Computed values

orthorhombic PrC12Br2 (Pmm2) by r2SCAN+rVV10 -> volumetric mass density 3.46 g/cm³, DOS at the Fermi level 0.124 per eV per atom
ordered Mg<sub>1.5</sub>Zn<sub>0.5</sub>SbN<sub>3</sub> (P2<sub>1</sub>) by r2SCAN+rVV10 -> magnetization M 0.00 μ_B/atom
Rb<sub>3</sub>Li<sub>2</sub>CuMg<sub>2</sub>ZnTeS<sub>5</sub> (Imm2) by r2SCAN+rVV10 -> magnetization M 0.00 μ_B/atom
Ag<sub>2</sub>Al<sub>6</sub>AsP<sub>3</sub>S<sub>4</sub> (Pm) by DFT-r2SCAN -> m*<sub>e</sub> along the lightest axis 0.33 mₑ, m*<sub>e</sub> along the heaviest axis 2.65 mₑ, vertical energy gap from the conduction band edge to the next band up 0.36 eV, minimum energy separation to the next conduction band for states near the CBM 0.15 eV, absolute CBM offset between spin channels 0.00 eV, lowest hole effective mass in any crystal direction 0.32 mₑ
LiV<sub>7</sub>O<sub>16</sub> (lithium vanadium oxide) (Pm) by DFT-r2SCAN -> mean atomic volume 11.2 Å³ per atom
Cu3HgTeI3 (R3m) by DFT-r2SCAN -> shear modulus 14 GPa, Young's modulus 36 GPa
Ni<sub>5</sub>Al<sub>2</sub>O<sub>8</sub> (nickel aluminum oxide) (C2/m) by r2SCAN+U -> ΔH<sub>f</sub> -1.91 eV per atom
ordered BSe<sub>0.5</sub>S<sub>0.5</sub> (P2/m), H<sub>i</sub> center by the study of a defect (r2SCAN+rVV10, against HSE06's band edges) -> defect formation energy E<sub>f</sub> (E<sub>F</sub> at midgap, most favorable chemical potentials) 2.76 eV
intermetallic Ag<sub>7</sub>CdIn<sub>4</sub> (C2/m) by DFT-r2SCAN -> ΔH<sub>f</sub> -0.03 eV per atom
Li<sub>9</sub>Mo<sub>13</sub>O<sub>24</sub> (lithium molybdenum oxide) (C2/m) by r2SCAN+U -> K<sub>0</sub> 100 GPa
Rb2LaTi2O6F (I4/mmm) by DFT-HSE06 -> ΔH<sub>f</sub> -3.06 eV per atom
Ta<sub>5</sub>C<sub>4</sub>Sb<sub>2</sub> (R-3m) by DFT-r2SCAN -> ΔH<sub>f</sub> -0.51 eV per atom